First-principles data

Compound & Symmetry & Case & Method & Result \\
\hline
Ca₂YSe & No. 129 & - & DFT-r2SCAN & formation energy -0.99 eV per atom \\
LaRh₂Al₅ & No. 71 & - & DFT-r2SCAN & shear modulus 46 GPa; Young's modulus 119 GPa \\
HfZrPt₂GeSi & No. 11 & - & r2SCAN+D4 & density 12.79 g/cm³; energy above competing phases 32 meV/atom; states at Fermi level 0.07 per eV per atom \\
ZnNi₃S₄ & No. 156 & - & r2SCAN+rVV10 & largest atomic moment 1.30 μB; magnetisation 0.00 T; size of the spin polarisation at Fermi level 0.00 % \\
SrFe2As2 & I4/mmm & - & DFT-r2SCAN & formation energy -0.64 eV per atom \\
SrTh₂H₆ & No. 164 & (011̄3) slab & DFT-r2SCAN & surface energy 1.14 J/m² \\
Hf₁₂C₇N₄ & No. 156 & - & DFT-r2SCAN & density 12.98 g/cm³; cohesive energy 7.85 eV/atom; states at Fermi level 0.19 per eV per atom \\
CaTiN₂ & No. 129 & - & DFT-r2SCAN & calculated band gap 1.18 eV \\